DFT results

Compound, System, Theory, Remark, Initial-state Ga 1s binding-energy shift (relative to its element's mean in the defect-free film) [eV], Initial-state Ga 1s binding-energy shift (relative to the same atom without the defect) [eV]
amorphous InGaZnO4 (cooled at 270 K/ps), "Ga atom (bonded to 4 O; 3.00 Å from the defect) at interstitial H (charge -1; as H on metal; nearest metals Zn at 1.7 Å, In at 1.9 Å, Zn at 2.6 Å, Ga at 2.8 Å and Ga at 3.0 Å)", DFT (r2SCAN), "not checked against measurements; a learned potential made the glass; usually not the lowest form at this charge; without the cell's charged background, about 0.2 eV higher per unit of positive charge; with the core hole its sign may differ", 0.01, -0.08